Simulation summary

crystal & space group & case & functional & remark & result \\
\hline
HfZrO4 & Pc & La on Zr's site next to Sr on Hf's site, an ordered alloy, in its lowest form at each charge & HSE & the supercell may bias an open shell's anisotropy; not checked against measurements & lowest eigenvalue of the elastic dipole tensor in charge state 0 (positive for lattice expansion) 27.0 eV; P$_2$ (q = 0), elastic dipole tensor eigenvalue with P$_1$ ≤ P$_2$ ≤ P$_3$ (positive for expansion) 41.6 eV; largest principal value of the elastic dipole tensor in charge state 0 (positive for lattice expansion) 48.3 eV \\
a-In–Ga–Zn–O with cation ratio In:Ga:Zn = 3:2:1 & - & O atom (bonded to 2 In, 1 Ga and 1 Zn; to 3 In and 1 Zn without the defect; 3.40 Å from the defect) at an O vacancy holding two H (charge +2; as one H on metal and a hydroxyl; the missing O was bonded to 3 In and 1 Ga; nearest metals In at 2.1 Å, In at 2.2 Å, Ga at 2.4 Å, In at 2.4 Å and Ga at 3.7 Å) & HSE06 on r2SCAN geometries & such values missed their lab check; a learned potential made the glass & C_Q(¹⁷O) 1.75 MHz \\
AlN(10$\bar{1}$0) with one NH$_2$ on each surface Al atom and one H on each surface N atom & - & reacted WF6 (split into F5H2NW (with NH2 from the slab, on N) and F (on Al)), adsorbed at an areal density of 1.08/nm² & r2SCAN on r2SCAN+rVV10 geometries & other products may be lower & adsorbate-induced vacuum level shift relative to the adsorbate-free surface 1.00 eV \\
Ti diffusion along the Σ11 [1$\bar{1}$0] symmetric tilt boundary with a (113) boundary plane in fcc Rh & - & - & RPBE & the same calculation in r2SCAN missed its lab check & Q ∥ [1$\bar{1}$0] (incl. any defect formation) 2.14 eV; Q ∥ [33$\bar{2}$] (incl. any defect formation) 2.98 eV; activation energy in the easiest direction minus the bulk value -1.32 eV; minimum Q$_{gb}$ plus segregation energy, relative to lattice diffusion -1.36 eV \\